Relaxed structures from a DFT study of the etch step (*O)3SiF + H2O(g) → (*O)2SiF(OH) + *OH (H2O breaking the Si-O back bond; biaxially strained by +4%) on α-cristobalite SiO2(101) with 4.9 single silanols per nm²

They can include metastable forms, forms that only their symmetry keeps from distorting, and reference structures, such as a clean host or a free molecule. Many lattices were held, and may come from another functional. Learned potentials proposed many of the starting structures, and made any amorphous part.

A slab (1 F, 15 H, 63 O and 32 Si atoms), relaxed in r2SCAN+rVV10 with the first 40 atoms held:
111
Lattice="13.371 0 0 -2.1345 13.1995 0 0 0 22.5" pbc="T T F"
H 7.363 2.926 6
H 3.487 6.226 6
H -0.39 9.526 6
H 9.105 12.826 6
H 1.799 0.191 6.474
H 11.294 3.491 6.474
H 7.417 6.791 6.474
H 3.541 10.091 6.474
O 6.095 1.146 7.332
O 2.218 4.446 7.332
O 11.713 7.746 7.332
O 7.837 11.046 7.332
Si 6.853 2.644 7.355
Si 2.976 5.944 7.355
Si -0.9 9.243 7.355
Si 8.595 12.543 7.355
Si 2.344 0.306 7.843
O 9.637 0.539 7.774
Si 11.839 3.606 7.843
O 5.761 3.838 7.774
Si 7.962 6.906 7.843
O 1.884 7.138 7.774
Si 4.086 10.206 7.843
O 11.379 10.438 7.774
O 0 2.928 7.898
O 9.494 6.228 7.898
O 5.618 9.528 7.898
O 1.742 12.828 7.898
Si 5.441 0.018 8.345
O 2.478 1.913 8.29
Si 1.565 3.317 8.345
O 11.973 5.213 8.29
Si 11.059 6.617 8.345
O 8.097 8.513 8.29
Si 7.183 9.917 8.345
O 4.22 11.813 8.29
O 8.118 2.68 8.414
O 4.241 5.98 8.414
O 0.365 9.28 8.414
O 9.86 12.58 8.414
Si 9.469 1.819 8.776
O 10.783 2.787 8.767
Si 5.592 5.118 8.778
O 6.906 6.086 8.767
Si 1.716 8.417 8.777
O 3.03 9.386 8.769
Si 11.21 11.717 8.778
O -0.846 12.684 8.768
O 5.461 0.605 9.845
O 1.592 3.922 9.836
O 11.095 7.221 9.835
O 7.194 10.514 9.841
O 9.337 1.266 10.288
O 5.458 4.559 10.288
O 1.576 7.855 10.285
O 11.065 11.161 10.287
Si 4.853 0.419 11.33
O 0.045 2.396 11.312
Si 0.975 3.722 11.314
O 9.513 5.725 11.304
Si 10.467 7.033 11.309
Si 6.6 10.321 11.331
O 5.655 9.008 11.358
O 1.786 12.297 11.358
O 3.989 1.725 11.714
O 0.099 5.02 11.701
O 9.614 8.347 11.685
O 5.73 11.628 11.72
Si 9.452 1.831 11.8
Si 5.558 5.108 11.808
Si 1.676 8.393 11.806
Si 11.171 11.708 11.806
O 8.745 3.275 11.882
O 4.849 6.554 11.886
O 0.973 9.843 11.895
O 10.465 13.156 11.895
Si 12.522 1.506 12.342
O 10.981 1.98 12.287
Si 8.638 4.821 12.338
O 7.088 5.262 12.296
O 3.205 8.547 12.295
O -0.663 11.873 12.27
O 6.088 0.281 12.37
O 2.197 3.578 12.361
O 11.68 6.871 12.365
Si 4.755 8.095 12.363
O 7.83 10.185 12.363
Si 0.871 11.388 12.353
O 8.673 0.769 12.742
O 4.785 4.038 12.746
Si -0.268 6.202 12.745
O 0.897 7.327 12.743
Si 9.248 9.512 12.749
Si 5.391 12.842 12.721
Si 3.619 2.915 12.751
O 10.411 10.64 12.753
O 13.025 1.76 13.864
O 9.15 5.073 13.858
O 5.222 8.315 13.897
O 1.335 11.611 13.893
H 0.576 1.587 14.079
H 10.078 4.915 14.062
H 6.159 8.34 14.113
O 3.371 2.333 14.245
O -0.515 5.61 14.236
O 9.011 8.895 14.229
H 2.144 11.191 14.195
F 5.276 12.269 14.187
H 0.16 5.057 14.637
H 9.662 8.288 14.591
H 4.079 1.856 14.683

A slab (1 F, 17 H, 64 O and 32 Si atoms), relaxed in r2SCAN+rVV10 with the first 40 atoms held:
114
Lattice="13.371 0 0 -2.1345 13.1995 0 0 0 22.5" pbc="T T F"
H 7.363 2.926 6
H 3.487 6.226 6
H -0.39 9.526 6
H 9.105 12.826 6
H 1.799 0.191 6.474
H 11.294 3.491 6.474
H 7.417 6.791 6.474
H 3.541 10.091 6.474
O 6.095 1.146 7.332
O 2.218 4.446 7.332
O 11.713 7.746 7.332
O 7.837 11.046 7.332
Si 6.853 2.644 7.355
Si 2.976 5.944 7.355
Si -0.9 9.243 7.355
Si 8.595 12.543 7.355
Si 2.344 0.306 7.843
O 9.637 0.539 7.774
Si 11.839 3.606 7.843
O 5.761 3.838 7.774
Si 7.962 6.906 7.843
O 1.884 7.138 7.774
Si 4.086 10.206 7.843
O 11.379 10.438 7.774
O 0 2.928 7.898
O 9.494 6.228 7.898
O 5.618 9.528 7.898
O 1.742 12.828 7.898
Si 5.441 0.018 8.345
O 2.478 1.913 8.29
Si 1.565 3.317 8.345
O 11.973 5.213 8.29
Si 11.059 6.617 8.345
O 8.097 8.513 8.29
Si 7.183 9.917 8.345
O 4.22 11.813 8.29
O 8.118 2.68 8.414
O 4.241 5.98 8.414
O 0.365 9.28 8.414
O 9.86 12.58 8.414
Si 9.464 1.816 8.782
O 10.782 2.779 8.773
Si 5.593 5.119 8.775
O 6.907 6.086 8.765
Si 1.715 8.418 8.777
O 3.032 9.384 8.766
Si 11.211 11.717 8.779
O -0.845 12.684 8.767
O 5.459 0.623 9.839
O 1.586 3.928 9.835
O 11.105 7.226 9.832
O 7.236 10.496 9.844
O 9.298 1.249 10.298
O 5.458 4.566 10.285
O 1.569 7.872 10.289
O 11.07 11.176 10.295
Si 4.734 0.57 11.283
O -0.086 2.538 11.307
Si 0.911 3.812 11.298
O 9.409 5.901 11.331
Si 10.451 7.135 11.302
O 5.655 8.939 11.316
Si 6.581 10.262 11.304
H 5.895 12.37 11.254
O 1.754 12.399 11.38
O 3.766 1.854 11.481
O 0.089 5.165 11.614
O 9.677 8.511 11.613
O 8.763 3.407 11.694
O 5.63 11.535 11.659
O 12.62 0.049 11.8
Si 9.377 1.923 11.777
Si 5.51 5.108 11.807
Si 1.657 8.464 11.793
O 0.979 9.927 11.825
Si 11.157 11.782 11.794
O 4.776 6.54 11.898
Si 12.459 1.569 12.318
O 10.895 1.973 12.308
Si 8.596 4.895 12.309
O 7.027 5.27 12.333
Si 4.72 8.09 12.344
O 3.189 8.592 12.283
O -0.687 11.903 12.3
O 5.887 0.649 12.401
O 2.083 3.647 12.403
O 11.634 6.931 12.384
O 7.768 10.153 12.391
Si 0.861 11.451 12.355
Si 3.518 2.942 12.667
O 4.716 4.029 12.709
Si -0.29 6.287 12.72
O 0.847 7.439 12.75
Si 9.244 9.592 12.738
O 8.482 1.003 12.765
O 10.332 10.789 12.769
Si 7.072 0.684 13.482
O 12.965 1.777 13.844
O 9.124 5.009 13.835
O 5.207 8.351 13.868
O 1.327 11.615 13.897
H 5.333 11.772 13.907
H 10.069 4.966 14.012
H 0.508 1.57 14.063
O 3.393 2.225 14.115
H 6.132 8.22 14.097
H 2.261 11.558 14.117
O -0.505 5.626 14.186
O 9.076 8.91 14.198
O 4.982 12.54 14.372
F 6.709 1.855 14.485
H 4.2 2.12 14.628
H 0.206 5.112 14.576
H 9.852 8.568 14.648

A slab (1 F, 17 H, 64 O and 32 Si atoms), relaxed in r2SCAN+rVV10 with the first 40 atoms held:
114
Lattice="13.371 0 0 -2.1345 13.1995 0 0 0 22.5" pbc="T T F"
H 7.363 2.926 6
H 3.487 6.226 6
H -0.39 9.526 6
H 9.105 12.826 6
H 1.799 0.191 6.474
H 11.294 3.491 6.474
H 7.417 6.791 6.474
H 3.541 10.091 6.474
O 6.095 1.146 7.332
O 2.218 4.446 7.332
O 11.713 7.746 7.332
O 7.837 11.046 7.332
Si 6.853 2.644 7.355
Si 2.976 5.944 7.355
Si -0.9 9.243 7.355
Si 8.595 12.543 7.355
Si 2.344 0.306 7.843
O 9.637 0.539 7.774
Si 11.839 3.606 7.843
O 5.761 3.838 7.774
Si 7.962 6.906 7.843
O 1.884 7.138 7.774
Si 4.086 10.206 7.843
O 11.379 10.438 7.774
O 0 2.928 7.898
O 9.494 6.228 7.898
O 5.618 9.528 7.898
O 1.742 12.828 7.898
Si 5.441 0.018 8.345
O 2.478 1.913 8.29
Si 1.565 3.317 8.345
O 11.973 5.213 8.29
Si 11.059 6.617 8.345
O 8.097 8.513 8.29
Si 7.183 9.917 8.345
O 4.22 11.813 8.29
O 8.118 2.68 8.414
O 4.241 5.98 8.414
O 0.365 9.28 8.414
O 9.86 12.58 8.414
Si 9.466 1.816 8.785
O 10.786 2.775 8.765
Si 5.592 5.12 8.777
O 6.908 6.083 8.766
Si 1.713 8.418 8.778
O 3.032 9.385 8.769
Si 11.21 11.718 8.779
O -0.842 12.68 8.767
O 5.472 0.602 9.843
O 1.595 3.911 9.841
O 11.107 7.22 9.834
O 7.225 10.516 9.839
O 9.296 1.266 10.3
O 5.433 4.574 10.284
O 1.55 7.87 10.284
O 11.055 11.178 10.289
H 5.34 12.047 11.092
Si 4.823 0.527 11.323
Si 0.967 3.777 11.324
Si 10.499 7.131 11.325
O 5.758 8.89 11.293
Si 6.647 10.242 11.324
O -0.033 2.507 11.363
O 9.428 5.923 11.394
O 1.849 12.353 11.44
O 3.87 1.806 11.572
O 9.762 8.523 11.649
O 0.158 5.131 11.659
Si 9.699 1.768 11.79
O 9.75 3.381 11.834
Si 5.836 4.872 11.82
Si 1.953 8.23 11.808
O 5.743 11.515 11.787
Si 11.447 11.586 11.805
O -2.022 13.179 12.009
O 7.351 4.401 12.103
O 3.469 7.764 12.092
O 1.858 9.816 12.062
O -0.416 11.124 12.127
O 11.158 1.205 12.176
O 5.733 6.437 12.17
O 6.065 0.565 12.343
Si 8.924 4.686 12.317
Si 12.75 1.371 12.37
O 2.171 3.622 12.398
O 11.712 6.921 12.372
Si 5.049 7.883 12.36
O 7.842 10.146 12.397
Si 1.166 11.234 12.403
Si 3.604 2.938 12.71
O 4.806 4.019 12.727
Si -0.223 6.275 12.737
O 8.596 1.21 12.826
O 0.932 7.413 12.762
Si 9.324 9.613 12.76
O 10.41 10.815 12.781
Si 7.199 0.753 13.472
O 13.027 1.794 13.912
O 9.161 4.998 13.889
O 5.253 8.446 13.869
H 5.49 11.864 13.929
O 1.358 11.63 13.962
O 3.461 2.281 14.186
H 10.067 5.071 14.205
O -0.461 5.654 14.219
O 9.163 8.963 14.237
H 0.544 1.66 14.258
H 6.131 8.392 14.26
H 2.244 11.614 14.335
F 6.676 1.902 14.432
O 5.179 12.643 14.406
H 0.236 5.126 14.616
H 4.277 2.164 14.685
H 9.955 8.74 14.73

A slab (1 F, 17 H, 64 O and 32 Si atoms), relaxed in r2SCAN+rVV10 with the first 40 atoms held:
114
Lattice="13.371 0 0 -2.1345 13.1995 0 0 0 22.5" pbc="T T F"
H 7.363 2.926 6
H 3.487 6.226 6
H -0.39 9.526 6
H 9.105 12.826 6
H 1.799 0.191 6.474
H 11.294 3.491 6.474
H 7.417 6.791 6.474
H 3.541 10.091 6.474
O 6.095 1.146 7.332
O 2.218 4.446 7.332
O 11.713 7.746 7.332
O 7.837 11.046 7.332
Si 6.853 2.644 7.355
Si 2.976 5.944 7.355
Si -0.9 9.243 7.355
Si 8.595 12.543 7.355
Si 2.344 0.306 7.843
O 9.637 0.539 7.774
Si 11.839 3.606 7.843
O 5.761 3.838 7.774
Si 7.962 6.906 7.843
O 1.884 7.138 7.774
Si 4.086 10.206 7.843
O 11.379 10.438 7.774
O 0 2.928 7.898
O 9.494 6.228 7.898
O 5.618 9.528 7.898
O 1.742 12.828 7.898
Si 5.441 0.018 8.345
O 2.478 1.913 8.29
Si 1.565 3.317 8.345
O 11.973 5.213 8.29
Si 11.059 6.617 8.345
O 8.097 8.513 8.29
Si 7.183 9.917 8.345
O 4.22 11.813 8.29
O 8.118 2.68 8.414
O 4.241 5.98 8.414
O 0.365 9.28 8.414
O 9.86 12.58 8.414
Si 9.471 1.819 8.777
O 10.789 2.776 8.756
Si 5.59 5.117 8.78
O 6.908 6.079 8.768
Si 1.714 8.415 8.783
O 3.031 9.382 8.771
Si 11.206 11.718 8.777
O -0.843 12.677 8.768
O 1.63 3.969 9.812
O 11.118 7.239 9.824
O 7.188 10.496 9.85
O 5.452 0.574 9.862
O 9.361 1.309 10.311
O 5.437 4.544 10.284
O 1.553 7.849 10.287
O 10.995 11.192 10.285
Si 4.831 0.34 11.336
O 0.133 2.463 11.311
Si 1.061 3.783 11.305
Si 10.504 7.192 11.31
O 5.72 8.854 11.314
Si 6.593 10.218 11.326
O 1.727 12.247 11.337
O 9.335 6.078 11.379
O 9.886 3.553 11.619
O 9.859 8.622 11.643
O 4.001 1.662 11.739
Si 9.849 1.937 11.724
O 0.176 5.066 11.702
O 5.652 11.47 11.736
Si 5.874 4.823 11.816
Si 1.939 8.176 11.824
Si 11.396 11.578 11.801
O -1.975 13.171 12.022
O 7.412 4.368 12.062
O 3.453 7.712 12.124
O 1.797 9.751 12.107
O -0.502 11.006 12.088
O 11.271 1.342 12.175
Si 8.976 4.752 12.233
O 5.727 6.382 12.165
O 2.317 3.655 12.314
O 11.697 6.867 12.348
O 6.049 0.131 12.402
Si 12.872 1.4 12.36
Si 5.038 7.827 12.381
O 7.807 10.119 12.38
Si 1.072 11.164 12.368
Si 3.671 2.886 12.746
Si -0.245 6.225 12.746
H 7.884 1.833 12.764
O 4.925 3.911 12.761
O 0.916 7.35 12.772
Si 9.3 9.648 12.76
O 10.319 10.905 12.804
O 8.784 1.508 12.888
Si 4.853 12.127 12.97
F 3.885 11.016 13.571
O 9.254 4.96 13.815
O -0.177 1.857 13.885
O 5.263 8.339 13.9
O 1.234 11.666 13.904
H 8.488 0.11 14.031
H 10.167 5.063 14.105
H 0.73 1.75 14.193
O 3.326 2.333 14.236
O -0.532 5.621 14.227
H 6.16 8.385 14.245
O 9.139 8.956 14.217
O 5.748 12.574 14.221
H 2.066 11.414 14.318
H 3.921 1.697 14.639
H 0.117 5.034 14.623
H 9.929 8.705 14.701

A slab (1 F, 17 H, 64 O and 32 Si atoms), relaxed in r2SCAN+rVV10 with the first 40 atoms held:
114
Lattice="13.371 0 0 -2.1345 13.1995 0 0 0 22.5" pbc="T T F"
H 7.363 2.926 6
H 3.487 6.226 6
H -0.39 9.526 6
H 9.105 12.826 6
H 1.799 0.191 6.474
H 11.294 3.491 6.474
H 7.417 6.791 6.474
H 3.541 10.091 6.474
O 6.095 1.146 7.332
O 2.218 4.446 7.332
O 11.713 7.746 7.332
O 7.837 11.046 7.332
Si 6.853 2.644 7.355
Si 2.976 5.944 7.355
Si -0.9 9.243 7.355
Si 8.595 12.543 7.355
Si 2.344 0.306 7.843
O 9.637 0.539 7.774
Si 11.839 3.606 7.843
O 5.761 3.838 7.774
Si 7.962 6.906 7.843
O 1.884 7.138 7.774
Si 4.086 10.206 7.843
O 11.379 10.438 7.774
O 0 2.928 7.898
O 9.494 6.228 7.898
O 5.618 9.528 7.898
O 1.742 12.828 7.898
Si 5.441 0.018 8.345
O 2.478 1.913 8.29
Si 1.565 3.317 8.345
O 11.973 5.213 8.29
Si 11.059 6.617 8.345
O 8.097 8.513 8.29
Si 7.183 9.917 8.345
O 4.22 11.813 8.29
O 8.118 2.68 8.414
O 4.241 5.98 8.414
O 0.365 9.28 8.414
O 9.86 12.58 8.414
Si 9.464 1.815 8.783
O 10.783 2.778 8.773
Si 5.592 5.12 8.775
O 6.906 6.087 8.766
Si 1.715 8.419 8.776
O 3.032 9.384 8.766
Si 11.211 11.717 8.78
O -0.844 12.683 8.768
O 5.462 0.623 9.838
O 1.591 3.927 9.835
O 11.105 7.227 9.831
O 7.238 10.497 9.844
O 9.293 1.248 10.3
O 5.455 4.568 10.285
O 1.57 7.873 10.288
O 11.069 11.177 10.296
H 5.875 12.36 11.205
Si 4.743 0.561 11.285
O -0.078 2.537 11.309
Si 0.919 3.81 11.299
O 9.416 5.907 11.342
Si 10.46 7.138 11.307
O 5.665 8.939 11.321
Si 6.59 10.263 11.306
O 1.756 12.393 11.372
O 3.784 1.848 11.494
O 0.103 5.163 11.618
O 9.691 8.515 11.625
O 8.762 3.413 11.683
O 5.645 11.541 11.661
O 12.617 0.052 11.799
Si 9.376 1.929 11.777
Si 5.511 5.111 11.806
Si 1.661 8.466 11.791
O 0.975 9.926 11.824
Si 11.159 11.787 11.794
O 4.773 6.542 11.899
Si 12.458 1.573 12.317
O 10.897 1.983 12.3
Si 8.596 4.897 12.309
O 7.029 5.277 12.329
Si 4.722 8.092 12.344
O 3.194 8.603 12.275
O -0.685 11.912 12.295
O 5.903 0.616 12.397
O 2.094 3.642 12.402
O 11.65 6.932 12.38
O 7.776 10.151 12.392
Si 0.862 11.452 12.35
Si 3.528 2.94 12.674
O 4.723 4.031 12.712
Si -0.278 6.287 12.722
Si 9.253 9.597 12.746
O 8.488 1.022 12.778
O 0.86 7.438 12.752
O 10.338 10.796 12.774
Si 7.081 0.67 13.485
O 12.96 1.78 13.845
O 9.115 4.997 13.839
O 5.202 8.35 13.872
O 1.33 11.618 13.891
H 5.37 11.763 13.91
H 10.058 4.945 14.022
H 0.505 1.584 14.064
O 3.396 2.233 14.126
H 6.123 8.202 14.107
H 2.26 11.522 14.115
O -0.494 5.629 14.189
O 9.085 8.925 14.21
O 5.015 12.529 14.376
F 6.686 1.829 14.49
H 4.206 2.087 14.624
H 0.212 5.105 14.576
H 9.865 8.625 14.683
